Computed values

Task: estimate the r²SCAN+rVV10 result for Cs2PaI5Br (I4mm).
Answer: absolute value of the spin moment μ_S at the Pa site (SOC included) 0.91 Bohr magnetons

Task: estimate the r²SCAN+U result for Li4Cr3VO8 (P2/m).
Answer: V_zz(V) 7.85 ×10²¹ V/m², η_Q(V) 0.61, magnitude of C_Q(V) 9.87 MHz and highest-frequency V NQR line 2.03 MHz

Task: estimate the r2SCAN result for FeIr2 (I4/mmm).
Answer: logarithmic volume derivative of the magnetic moment 1.17 and bulk modulus −V(∂P/∂V) 277 GPa

Task: estimate the HSE06 result for Sc4Te5Se (C2/m).
Answer: computed electronic band gap 0.00 eV